Task: estimate the DFT (PBEsol) result for YZnPO in P4/nmm.
Answer: calculated direct band gap 1.210 eV